First-principles data

Task: estimate the DFT-PBEsol result for rhombohedral double perovskite Ba$_{2}$BiTaO$_{6}$ (under biaxial strain of +2.4% in the (10-10) plane, other dimensions fixed) (remark: doubtful: the cells may differ in a second way, such as a distortion that only some of them made, so their differences needn't come from the stated change).
Answer: average nearest-neighbour interatomic distance 2.199 Å

Task: estimate the PET-OMat-S (machine-learned potential) result for PbHfO$_{2}$S (P4/mmm) (under 9 GPa).
Answer: average volume per atom 16.5 Å3/atom